Calculated properties

At the DFT-r2SCAN level, Fe3Co5 (space group Cmmm) shows a mass density of 8.49 g/cm^3, a decomposition energy (negative if stable) of 15 meV atom⁻¹, a cohesive energy Ec of 4.85 eV atom⁻¹ and a Fermi-level density of states of 0.68 per eV per atom.
At the DFT-r2SCAN level, HfSnO4 (space group #65) shows a r2SCAN phonon thermal conductivity in the a direction at 300 K from Boltzmann transport theory of 27.14 W m⁻¹ K⁻¹, a b-axis lattice thermal conductivity at 300 K from the Boltzmann transport equation with r2SCAN of 25.41 W m⁻¹ K⁻¹, a lattice thermal conductivity along the c axis at 300 K (BTE, r2SCAN) of 46.83 W m⁻¹ K⁻¹, a r2SCAN BTE mean free path Λ50 at 50% thermal conductivity accumulation at 300 K of 75.6 nm, a κL (avg., isotopically pure, 300 K, r2SCAN-BTE) of 33.75 W m⁻¹ K⁻¹ and a four-phonon (4ph) share of scattering among the phonons responsible for heat transport at 300 K from the Peierls–Boltzmann equation in r2SCAN of 3.6 %.
According to an optimally tuned hybrid (PBE-based, with a spin-orbit correction), Ca2Hf7O16 (space group #148) has a calculated direct–fundamental bandgap difference (optimally tuned hybrid functional) of 0.03 eV.
According to r²SCAN+rVV10, Fe5B2 (space group C2/c) has an atomic volume of 10 A^3/atom.
At the r²SCAN's bands fitted to HSE06's (with spin-orbit coupling) level, TlIn5S7 (space group #11) (temperature: 900, bands: hse06, doping: 19) shows a signed HSE06+SOC energy gap of the underlying bands (negative = overlap) of 1.22 eV.
At the DFT-HSE06 level, Ca2RuH6 (space group #225) (temperature: 300) shows a largest principal value of the lattice thermal conductivity tensor at 300 K (HSE06, phonon BTE) of 17.03 W m⁻¹ K⁻¹, an average isotopically pure lattice thermal conductivity at 300 K (BTE, HSE06) of 18.88 W m⁻¹ K⁻¹, a relative weight of the four-phonon channel in the scattering of phonons that carry heat, from HSE06-based Boltzmann transport at 300 K of 15.7 %, a Λ50 at 300 K (phonon BTE, HSE06) of 44.8 nm, a HSE06 lattice thermal conductivity in the a direction at 300 K from the phonon BTE of 17.03 W m⁻¹ K⁻¹ and a lattice contribution to the thermal conductivity along b at 300 K (Boltzmann transport, HSE06 hybrid functional) of 17.03 W m⁻¹ K⁻¹.
According to AMSET without the carriers' screening of phonons (r²SCAN's bands fitted to HSE06's, with spin-orbit coupling), stishovite (SiO2) (space group P42/mnm) has a Fröhlich scattering fraction for electrons in the impurity-free crystal at 900 K of 91 %, a thermoelectric power factor (PF) anisotropy ratio, best/worst axis, with electron doping optimised for the best axis (AMSET, T = 900 K) of 1.4, an n-type PF_max at 900 K (AMSET, best axis) of 2.5 μW/(cm K²), a σ (AMSET, ne = 10¹⁹ cm⁻³, T = 900 K) of 18 S/cm and an AMSET-calculated mobility at 900 K for an electron concentration of 10¹⁹ cm⁻³ of 11 cm² V⁻¹ s⁻¹.
According to DFT-r2SCAN, Mg8In (space group I4/mmm) has a mass density of 2.54 g/cm^3, a decomposition energy (negative if stable) of 10 meV atom⁻¹, a cohesive energy Ec of 1.83 eV atom⁻¹ and a Fermi-level density of states of 0.36 per eV per atom.
According to DFT-r2SCAN, Rb2Au4Cd5 (space group #69) has a shear modulus of elasticity of 10 GPa and a Young's modulus of elasticity of 27 GPa.
According to DFT-r2SCAN, Ti6ON (space group #163) has a shear modulus of elasticity of 102 GPa and a Young's modulus of elasticity of 255 GPa.
According to HSE06 with spin-orbit coupling where it matters, at 300 K, In4SeS5 (space group Pmmn) has a m*_DOS,h (HSE06) of 1.69 m_e.
At the HISS level, anhydrite (CaSO4) (space group #63) shows a calculated Eg (HISS) of 9.22 eV and a calculated HISS minimum direct gap minus fundamental gap of 0.52 eV.
At the full matrix elements in PBEsol, on HSE06's bands level, HoAlO3 (space group Pnma) shows a mobility of electrons from a full-matrix-element calculation of 8 cm² V⁻¹ s⁻¹.
According to r²SCANh, CdIn2SnAs4 (space group #121) has an enthalpy of formation of -0.3 eV atom⁻¹.
At the DFT-HSE06 level, K2CuP (space group #63) shows a calculated minimum vertical gap between the valence and conduction bands of 2.01 eV, a mass density of 2.69 g/cm^3 and a decomposition energy (negative if stable) of -26 meV atom⁻¹.
According to r²SCAN+rVV10, Fe7Ga (space group I4/mmm) has a net magnetic moment μ of 2.2 μB/atom.